Computed values

We ran scalar-relativistic ωB97M-V on a pair of neutral Fe and Ru atoms in vacuum (lowest state found, referenced to the free atoms) (remark: not checked against measurements) and found that its interaction energy at a separation of 2 Å is -1.013 eV.